Calculated properties

Compound & Symmetry & Case & Theory & Remark & Result \\
\hline
SrFe2O6 & P6_3/mcm, #193 & - & r²SCAN & not the ground state & hole mass (harmonic mean over directions) 1.455 m_e; shear modulus (Hill average) 48.33 GPa; Young's modulus (Hill average) 127.1 GPa; elastic constant C11 216.2 GPa; elastic constant C12 105.3 GPa; elastic constant C13 69.49 GPa \\
Ga5N3O3 & Pmm2, #25 & - & HSE & - & calculated band gap 3.25 eV \\
Co2Cu2Al3 & I4mm, #107 & - & r²SCAN & - & formation energy -0.30 eV/atom \\
Fr3RbCu4 & Pmmm & on the lattice of Fr3RbAu4 & PET-MAD-S 1.6 (machine-learned potential) & - & bulk modulus 13 GPa \\
YbAu2 & Fd-3m, #227 & - & r²SCAN & - & density 15.39 g/cm³; mean distance to the nearest neighbour 2.946 Å; lattice constant a 7.880 Å; mean distance from the Au site to its 6 nearest neighbours 2.786 Å \\
In2Ga4SeS5 & Cm, #8 & - & PBEsol+D3(BJ) & - & hole mass (harmonic mean over directions) 0.322 m_e \\
potassium hexafluoroiridate(V) & R-3m, #166 & - & LMBJ & - & net magnetic moment 0.25 μB/atom \\
La2Rh3Hg & R-3m, #166 & - & LDA & - & calculated band gap 0.00 eV \\